DFT results

Calculations on a shorted FeCAP made of (001)-oriented Pca21 Hf<sub>0.5</sub>Zr<sub>0.5</sub>O<sub>2</sub> and (111)-oriented, tantalum-terminated TaN electrodes (10 cation planes thick, ordered alloy, rock-salt TaN strained to fit the film, abrupt single-domain model, polarization counted from cubic fluorite, at the interface that the polarization points toward) with r²SCAN+rVV10 (remark: not checked against measurements; an electrode reconstructed) yield an areal density of contacts from the film's O to the electrode's Ta of 10.1 per nm², a shortest length of contacts from the film's O to the electrode's Ta of 2.00 Å, a mean length of contacts from the film's O to the electrode's Ta of 2.13 Å, an areal density of contacts from the film's Zr to the electrode's Ta of 15.1 per nm², a shortest length of contacts from the film's Zr to the electrode's Ta of 2.90 Å and a mean length of contacts from the film's Zr to the electrode's Ta of 3.31 Å.